Computed values

1. Ba5B4O10F2 in C2/c: r²SCAN RMS atomic displacement (Ba, a axis, 298 K) 0.104 Å, rms displacement of Ba along the b axis at 298 K 0.093 Å, √⟨u_c²⟩ of Ba at 298 K 0.105 Å, RMS atomic displacement (B, a axis, 298 K) 0.092 Å, rms displacement of B along the b axis at 298 K 0.092 Å, √⟨u_c²⟩ of B at 298 K 0.098 Å
2. WLi4O5 in P-1: r²SCAN RMS atomic displacement (Li, a axis, 298 K) 0.119 Å, rms displacement of Li along the b axis at 298 K 0.130 Å, √⟨u_c²⟩ of Li at 298 K 0.123 Å, RMS atomic displacement (W, a axis, 298 K) 0.066 Å, rms displacement of W along the b axis at 298 K 0.077 Å, √⟨u_c²⟩ of W at 298 K 0.061 Å
3. K3Rh(C2O4)2Cl2·4H2O in C2/m: r²SCAN RMS atomic displacement (H, a axis, 298 K) 0.211 Å, rms displacement of H along the b axis at 298 K 0.265 Å, √⟨u_c²⟩ of H at 298 K 0.231 Å, RMS atomic displacement (C, a axis, 298 K) 0.139 Å, rms displacement of C along the b axis at 298 K 0.133 Å, √⟨u_c²⟩ of C at 298 K 0.137 Å
4. tricalcium disilicate in Ima2: r²SCAN RMS atomic displacement (Ca, a axis, 298 K) 0.087 Å, rms displacement of Ca along the b axis at 298 K 0.082 Å, √⟨u_c²⟩ of Ca at 298 K 0.085 Å, RMS atomic displacement (Si, a axis, 298 K) 0.072 Å, rms displacement of Si along the b axis at 298 K 0.065 Å, √⟨u_c²⟩ of Si at 298 K 0.072 Å
5. IrSrO4 in Pbcm: r²SCAN RMS atomic displacement (O, a axis, 298 K) 0.081 Å, rms displacement of O along the b axis at 298 K 0.086 Å, √⟨u_c²⟩ of O at 298 K 0.085 Å
6. Zn2SnGeP4 in I-4: r²SCAN √⟨u_c²⟩ of P at 298 K 0.083 Å, root mean square atomic displacement (P, ⊥ c, 298 K) 0.083 Å
7. titanium triselenide in P2_1/m: r²SCAN+rVV10 RMS atomic displacement (Ti, a axis, 298 K) 0.102 Å, rms displacement of Ti along the b axis at 298 K 0.075 Å, √⟨u_c²⟩ of Ti at 298 K 0.089 Å, RMS atomic displacement (Se, a axis, 298 K) 0.098 Å, rms displacement of Se along the b axis at 298 K 0.107 Å, √⟨u_c²⟩ of Se at 298 K 0.111 Å
8. Sn2O(SO4) in P-421c: r²SCAN √⟨u_c²⟩ of Sn at 298 K 0.113 Å, root mean square atomic displacement (Sn, ⊥ c, 298 K) 0.126 Å, √⟨u_c²⟩ of S at 298 K 0.103 Å, root mean square atomic displacement (S, ⊥ c, 298 K) 0.118 Å, √⟨u_c²⟩ of O at 298 K 0.136 Å, root mean square atomic displacement (O, ⊥ c, 298 K) 0.143 Å
9. Sr2SbH in P4/nmm: r²SCAN+rVV10 √⟨u_c²⟩ of Sr at 298 K 0.102 Å, root mean square atomic displacement (Sr, ⊥ c, 298 K) 0.105 Å, √⟨u_c²⟩ of Sb at 298 K 0.090 Å, root mean square atomic displacement (Sb, ⊥ c, 298 K) 0.099 Å, √⟨u_c²⟩ of H at 298 K 0.149 Å, root mean square atomic displacement (H, ⊥ c, 298 K) 0.160 Å
10. Cs6OCl4 in R-3c: r²SCAN+rVV10 √⟨u_c²⟩ of Cs at 298 K 0.166 Å, root mean square atomic displacement (Cs, ⊥ c, 298 K) 0.168 Å, √⟨u_c²⟩ of O at 298 K 0.146 Å, root mean square atomic displacement (O, ⊥ c, 298 K) 0.152 Å, √⟨u_c²⟩ of Cl at 298 K 0.177 Å, root mean square atomic displacement (Cl, ⊥ c, 298 K) 0.190 Å
11. IrSnSe in P2_1/c: r²SCAN RMS atomic displacement (Sn, a axis, 298 K) 0.068 Å, rms displacement of Sn along the b axis at 298 K 0.066 Å, √⟨u_c²⟩ of Sn at 298 K 0.068 Å, RMS atomic displacement (Ir, a axis, 298 K) 0.057 Å, rms displacement of Ir along the b axis at 298 K 0.057 Å, √⟨u_c²⟩ of Ir at 298 K 0.058 Å
12. MnSrGe2O6 in C2/c: r²SCAN+U RMS atomic displacement (Sr, a axis, 298 K) 0.100 Å, rms displacement of Sr along the b axis at 298 K 0.078 Å, √⟨u_c²⟩ of Sr at 298 K 0.085 Å, RMS atomic displacement (Mn, a axis, 298 K) 0.084 Å, rms displacement of Mn along the b axis at 298 K 0.081 Å, √⟨u_c²⟩ of Mn at 298 K 0.077 Å